| formula | symmetry | case | method | volume [Å³/atom] |
|---|---|---|---|---|
| InGa3Sb3As | R3m | - | vdW-DF2 | 32.9 |
| Ca4NiO6 | R-3c | - | GGA-PBEsol | 11.9 |
| CoNi2Al | P4/mmm | - | r2SCAN+rVV10 | 11.1 |
| PtAg | R-3m | +1% biaxial strain in the (0001) plane | PET-OMat-S (machine-learned potential) | 16.6 |
| Tl3AsO4 | P-43n | - | SevenNet-0 (machine-learned potential) | 21.5 |
| La2Ni3MnGa4 | P-4m2 | - | r2SCAN meta-GGA | 18.0 |
| BaAl2ZrO6 | P2_1/c | +2.4% biaxial strain in the (001) plane | MACE-MPA-0 (machine-learned potential) | 14.6 |
| SrCu4Sn2 | I4/mcm | - | HSE06 hybrid DFT | 18.9 |